Calculated properties

non-crystalline MgSiO3, reaction Mg-O + H2 → Mg-H + H-O of one molecule with one Mg-O bond, at one 2.02 Å Mg–O bond chosen for a low-energy product, with the attacked Mg bonded to 5 O and the leaving O bonded to 1 Si and 2 Mg at 91° and 137° to the bond by transition-state theory on r²SCAN+rVV10 (remark: not checked against measurements; a learned potential made the glass; other bonds change too; the search is unsure in glasses with a metal; no tunnelling or back reaction) → log10 of the rate constant in s⁻¹ (once the molecule is beside the bond, 400 °C) -4.3, log10 of the rate constant in s⁻¹ (once the molecule is beside the bond, 900 °C) 2.6
amorphous Hf2Si2O5N2, one triplet O2 molecule, at one cell's bottleneck, centred 1.23 Å from the nearest atom of the undisturbed glass, closest contact O to Hf 2.16 Å by rev-vdW-DF2 on r²SCAN+rVV10 geometries (remark: not checked against measurements; a learned potential made the glass; bonds of the glass change; the search can miss sites where the gas takes an electron or reacts; for the intact gas, which may also react with the glass; what the saddle joins is unconfirmed; the gas is partly an ion, which semilocal DFT favours; some of the gas's spin passes to the glass; the top is approximate, as no saddle converged) → barrier to permeation (highest point of the easiest path through the glass, relative to the free gas) 2.16 eV, barrier to diffusion (highest point of the easiest path through the glass, relative to the lowest site) 2.64 eV